First-principles data

compound, space group, case, theory, mean transverse strain ε_trans [%]
Hf2CN, "R-3m, #166", +0.75% axial strain in the [0001] direction, DFT-PBEsol, -0.171